Simulation summary

CAM-B3LYP run on Ga4NP2As [P-4m2] finished: calculated band-gap energy = 3.7 eV
vdW-DF-cx run on In6N2P2SbAs [P1] finished: calculated band-gap energy = 0.0 eV
r2SCAN+SOC run on WMoC2 [Pmm2] finished: calculated band-gap energy = 0.0 eV; vs expt.: WMoC2 (hexagonal, P-6m2): band gap = 0 eV (a metal, no gap)
optB86b-vdW run on HfTiCo2W2 [Imm2] finished: calculated band-gap energy = 0.0 eV
DD-RSH-CAM run on anatase-type zirconium(IV) oxide, P = 12 GPa finished: calculated band-gap energy = 7.0 eV; vs expt.: ZrO2 (phase not stated): band gap = 5.8 eV (gate oxide)
rMGGAC run on PbH4 [C2/c], P = 8 GPa finished: calculated band-gap energy = 0.0 eV
r2SCAN run on K2CdTe2 [Ibam] finished: calculated band-gap energy = 2.4 eV
HSE06 run on TiVMoIr [F-43m] finished: calculated band-gap energy = 0.0 eV
DSH run on LiTiRhPb [F-43m] finished: calculated band-gap energy = 1.2 eV
GW (G0W0@PBE) run on Cs2NaAlF6 [Fm-3m] finished: calculated band-gap energy = 10.5 eV
HISS run on Sn2AsS [R-3m], -3.6% uniaxial strain along [11-20], other dimensions held finished: calculated band-gap energy = 0.0 eV
HSE06 run on CrNb2CN2 [Immm], under biaxial strain of +1.5% in the (010) plane finished: calculated band-gap energy = 0.0 eV
TM run on Fr4BiAsP4 [Fmm2] finished: calculated band-gap energy = 0.5 eV
AM05+SOC run on B2 rhodium aluminide finished: calculated band-gap energy = 0.0 eV
HSE12s+SOC run on Ta6PtAg [Pm-3] finished: calculated band-gap energy = 0.0 eV
PBEsol run on In2AlGaP2Sb2 [Cm], under biaxial strain of -0.8% in the (010) plane finished: calculated band-gap energy = 0.4 eV